| Compound | System | Functional | Remark | Ns↑ − Ns↓ in the atom's PAW sphere [electrons] |
|---|---|---|---|---|
| amorphous In-Zn oxide (In:Zn = 1:5) | H atom (neighbours Zn at 1.74 Å (which has 4 O), Zn at 2.23 Å (4 O); nearest O at 2.25 and 2.30 Å) with the most spin in its sphere at interstitial H (charge 0; as H on metal; nearest metals Zn at 1.7 Å, Zn at 2.2 Å, Zn at 2.6 Å, In at 2.6 Å and Zn at 2.6 Å) | r²SCAN | a learned potential made the glass; this form is never the stable one in HSE06 | 0.233 |